We ran DFT (PBEsol) on Au1 N3 Si2 (space group Cmc21, orthorhombic) and found that its calculated band gap is 1.71 eV.
When CaLu2ZrCu4 (space group R-3m) (-1.5% uniaxial strain along [0001]) is calculated with PW91, the calculated band gap is 0.00 eV.